Simulation summary

Compound, Space group, Method, Result, lab value
AgNiF3, No. 63, r²SCAN+U fit to orders, Weiss constant from a fit to ordered spin states -46 K, -
CuPt-ordered InGaP2, R3m, HSEsol, theoretical E_gap 1.5 eV, "band gap 1.85 eV (CuPt-ordered, 298 K, ordered alloy, smallest gap observed)"